{"compound": "LiAg3Br4", "space_group": "I-42m", "system": "zinc replacing lithium, 1-in-4 replacement", "method": "HSE06", "remark": "doubtful: it includes the strain energy of another functional's geometry", "substitution energy [eV]": 3.16}
{"compound": "barium metaplumbate", "space_group": "Imma", "system": "neutral interstitial xenon atom, supercell of 30 atoms", "method": "HSE06", "calculated gap between filled and empty levels [eV]": 0.530}
{"compound": "TaWMo2(1 1 0)", "space_group": "P4/mmm", "system": "9.0 Å thick film", "method": "r2SCAN", "density of states within about 0.2 eV of the Fermi level [states/eV per atom]": 0.720}
{"compound": "SrRhZn(1 0 0)", "space_group": "P4/nmm", "system": "6.7 Å thick film", "method": "HSE06", "calculated band gap [eV]": 0.00}
{"compound": "Sr6S5Se", "space_group": "C2/m", "system": "Sc substituting for Sr (site 1 of 2), 1 in 24", "method": "HSE06", "remark": "doubtful", "substitution energy [eV]": 1.70}
{"compound": "NbIr", "space_group": "P21/m", "system": "(001) surface, 19.5 Å film", "method": "optPBE-vdW", "calculated band gap [eV]": 0.00, "experiment": "bulk NbIr (phase not stated): band gap 0 eV (a metal, no gap)"}
{"compound": "Ca2MnPd9", "space_group": "P4/mmm", "system": "neutral calcium monovacancy, supercell of 24 atoms", "method": "r2SCAN", "mean outward shift of the defect site's first shell of neighbours [Å]": -0.089, "largest shift of a host atom [Å]": 0.151}
{"compound": "Ta2Al(0 0 1)", "space_group": "I41/amd", "system": "6.5 Å thick film", "method": "v2-sregTM", "density of states within about 0.2 eV of the Fermi level [states/eV per atom]": 0.765}